Task: estimate the LC-ωPBE-D3(BJ)/SMD//B3LYP-D4 result for the breaking of the Si-O bond in a cluster model of SiO<sub>2</sub>, Si(OSiH<sub>3</sub>)<sub>3</sub>-OH, by HF with H<sub>3</sub>O⁺ participation in the aqueous phase (3 further explicit waters, etchant at 1 mol/L, its parts already together, associative path) (remark: this method missed its lab check).
Answer: activation free energy at 25 °C (largest rise from the reactants or any earlier minimum) 77.4 kJ/mol and log10(k<sub>Eyring</sub>/s⁻¹) per bond at 25 °C with 1 mol/L pre-associated etchant -0.8

Task: estimate the transition-state theory on PBE0-D3(BJ) result for the gas-phase reaction AlMe2(iPr) → AlHMe2 + propene (remark: not checked against measurements).
Answer: decadic logarithm of k∞ in s⁻¹ at a temperature of 200 °C -1.1, decadic logarithm of k∞ in s⁻¹ at a temperature of 300 °C 1.3 and decadic logarithm of k∞ in s⁻¹ at a temperature of 400 °C 3.0